| Crystal | System | Functional | Remark | Result |
|---|---|---|---|---|
| a-SiO₂ terminated by OSi(CH3)3 (2.1 nm⁻²) and OH (2.1 nm⁻²) | O atom (in O2; bonded to O, and to Si of the surface) of reacted O2 (turned into CH3O2 (with CH3 from the slab, on Si)), coverage 0.69 per nm² | r2SCAN ΔSCF on r2SCAN+rVV10 geometries | its lab check passed, but had no case like this; one small patch, and a learned potential made the glass; the surface is metastable, as it has a lower form; other products may be lower | EB(O 1s) (adsorbate-free surface E_vac = 0, calibrated to one experimental line) 537.64 eV; O 1s core-level shift with respect to the substrate line 0.05 eV; ΔBE_initial(O 1s) vs. substrate peak 0.31 eV; O 1s core-level shift from the substrate line (final-state part only) -0.26 eV |
| bare a-Al₂O₃ surface | surface O atom (bonded to 2 Al, and to Al of the adsorbate; 0.2 Å above the adsorbate-free surface's top heavy atom) beside intact adsorbed AlCl3, coverage 0.90 per nm² | PBEsol ΔSCF on r2SCAN+rVV10 geometries | its lab check passed, but had no case like this; one small patch, and a learned potential made the glass; partly dissociated, with a bond stretched by over 18%; a bond of the surface opens | EB(O 1s) (adsorbate-free surface E_vac = 0, calibrated to one experimental line) 537.25 eV; O 1s core-level shift with respect to the substrate line 0.37 eV |
| hydroxylated (1̄11) surface of monoclinic HfO₂ with 2.3 terminal and 2.3 bridging OH groups per nm² | surface O atom (bonded to Hf, and to Mo of the adsorbate; accepting an H bond from O; 0.3 Å above the adsorbate-free surface's top heavy atom; one of 2 alike) beside the adsorbed product of the step O-H* + O-MoO2Cl* → (O)2MoO2* + HCl (earlier: MoO2Cl2 binds at O-H and loses Cl as HCl), coverage 0.76 per nm² | r2SCAN ΔSCF on r2SCAN+rVV10 geometries | its lab check passed, but had no case like this; the product may have lower forms | EB(O 1s) (adsorbate-free surface E_vac = 0, calibrated to one experimental line) 535.25 eV; O 1s core-level shift with respect to the substrate line 0.04 eV; ΔBE_initial(O 1s) vs. substrate peak 0.08 eV; O 1s core-level shift from the substrate line (final-state part only) -0.04 eV |